Calculated properties

When K₃O₈V (space group I4̄2m) is calculated with PBEsol (remark: doubtful), the mean electronic relative permittivity is 2.972 and the long-wavelength refractive index (mean over directions) is 1.724.
We ran PBEsol on Al₄As₄InP (space group R3m) (-1.5% strain applied along the [0001] axis) (remark: doubtful) and found that its mean electronic relative permittivity is 9.962 and its long-wavelength refractive index (mean over directions) is 3.156.
When Zn2SiO4 (space group I-42m) is calculated with PBEsol+D3(BJ), the mean electronic relative permittivity is 3.237, the long-wavelength refractive index (mean over directions) is 1.799 and the birefringence (extraordinary less ordinary index) is -0.009. Experiment gives Zn2SiO4 (willemite) a refractive index of 1.691 (natural mineral). Experiment gives Zn2SiO4 (willemite, R-3) a size of the birefringence of 0.03 (at 589 nm).
We ran r2SCAN+D4 on Zn2AlIn3O8 (space group R-3m) and found that its mean electronic relative permittivity is 3.955, its long-wavelength refractive index (mean over directions) is 1.989 and its birefringence (extraordinary less ordinary index) is -0.016.
We ran AK13 on S₇SeSn₃Zr (space group P3m1) and found that its mean electronic relative permittivity is 6.260 and its long-wavelength refractive index (mean over directions) is 2.502.
We ran AM05 on Ag₂Cl₆NaSc (space group R3̄) (+2% strain applied along the [11̄00] axis) and found that its mean electronic relative permittivity is 3.721 and its long-wavelength refractive index (mean over directions) is 1.929.
We ran r2SCAN+D3(BJ)-ATM on YNbS4 (space group I41/a) (remark: doubtful) and found that its mean electronic relative permittivity is 8.457 and its long-wavelength refractive index (mean over directions) is 2.908.
We ran PBEsol on K3Sc3Se2STe3 (space group Cm) (+1.6% uniaxial strain along [100]) (remark: doubtful) and found that its mean electronic relative permittivity is 7.910 and its long-wavelength refractive index (mean over directions) is 2.812.